DFT results

## Ta₄CN₃ in P6̄m2, No. 187
the RPA on the rivals' mixture (on r²SCAN's orbitals) results
energy above the mixture of competing phases (RPA): 85 meV atom⁻¹